Computed values

r2SCAN+rVV10 gives Tl$_3$Y$_3$HfS$_8$ (R$\bar{3}$m) a mean atoms-in-molecules (AIM) charge on Tl of 0.65 e, a mean atoms-in-molecules (AIM) charge on Y of 2.02 e, a mean atoms-in-molecules (AIM) charge on Hf of 2.27 e and a mean atoms-in-molecules (AIM) charge on S of -1.28 e.
r2SCAN predicts that SrCa$_2$LaS$_4$ (P2/m) has a mean atoms-in-molecules (AIM) charge on Sr of 1.46 e, a mean atoms-in-molecules (AIM) charge on Ca of 1.49 e, a mean atoms-in-molecules (AIM) charge on La of 1.71 e and a mean atoms-in-molecules (AIM) charge on S of -1.54 e.
r2SCAN+U gives Ca$_2$Fe$_2$O$_5$ (Pbam) a mean atoms-in-molecules (AIM) charge on Ca of 1.60 e, a mean atoms-in-molecules (AIM) charge on Fe of 1.80 e and a mean atoms-in-molecules (AIM) charge on O of -1.36 e.
r2SCAN gives La$_2$Co$_2$Ge$_2$N (C2/m) a mean atoms-in-molecules (AIM) charge on La of 1.54 e, a mean atoms-in-molecules (AIM) charge on Co of 0.00 e, a mean atoms-in-molecules (AIM) charge on Ge of -0.80 e and a mean atoms-in-molecules (AIM) charge on N of -1.48 e.
r2SCAN gives CaRu$_2$Zn$_3$ (P6/mmm) a mean atoms-in-molecules (AIM) charge on Ca of 1.38 e, a mean atoms-in-molecules (AIM) charge on Ru of -0.72 e and a mean atoms-in-molecules (AIM) charge on Zn of 0.02 e.
r2SCAN gives La$_2$MgAg$_3$Ga$_4$ (P$\bar{4}$m2) a mean atoms-in-molecules (AIM) charge on La of 1.53 e, a mean atoms-in-molecules (AIM) charge on Mg of 1.46 e, a mean atoms-in-molecules (AIM) charge on Ag of -0.84 e and a mean atoms-in-molecules (AIM) charge on Ga of -0.50 e.
r2SCAN+rVV10 gives C12H8CdN8S2 (P-1) a mean atoms-in-molecules (AIM) charge on Cd of 1.29 e, a mean atoms-in-molecules (AIM) charge on C of 0.50 e, a mean atoms-in-molecules (AIM) charge on N of -1.09 e, a mean atoms-in-molecules (AIM) charge on H of 0.13 e and a mean atoms-in-molecules (AIM) charge on S of 0.17 e.
r2SCAN+U predicts that Ca$_2$AlVO$_5$ (Cm) has a mean atoms-in-molecules (AIM) charge on Ca of 1.59 e, a mean atoms-in-molecules (AIM) charge on Al of 2.55 e, a mean atoms-in-molecules (AIM) charge on V of 1.92 e and a mean atoms-in-molecules (AIM) charge on O of -1.53 e.
r2SCAN+rVV10 predicts that C$_6$H$_{12}$CuN$_2$O$_4$ (P2$_1$/c) has a mean atoms-in-molecules (AIM) charge on N of -1.11 e, a mean atoms-in-molecules (AIM) charge on H of 0.12 e, a mean atoms-in-molecules (AIM) charge on Cu of 1.16 e, a mean atoms-in-molecules (AIM) charge on C of 0.78 e and a mean atoms-in-molecules (AIM) charge on O of -1.25 e.
r2SCAN+rVV10 predicts that CsLi2I3 (Cmcm) has a mean atoms-in-molecules (AIM) charge on Cs of 0.85 e, a mean atoms-in-molecules (AIM) charge on Li of 0.88 e and a mean atoms-in-molecules (AIM) charge on I of -0.87 e.
r2SCAN predicts that La3Ga5TaO14 (P321) has a mean atoms-in-molecules (AIM) charge on La of 2.23 e, a mean atoms-in-molecules (AIM) charge on Ga of 1.89 e, a mean atoms-in-molecules (AIM) charge on Ta of 2.79 e and a mean atoms-in-molecules (AIM) charge on O of -1.35 e.
r2SCAN gives CrMn$_2$Zn (Fm$\bar{3}$m) a mean atoms-in-molecules (AIM) charge on Cr of 0.11 e, a mean atoms-in-molecules (AIM) charge on Mn of 0.16 e and a mean atoms-in-molecules (AIM) charge on Zn of -0.42 e.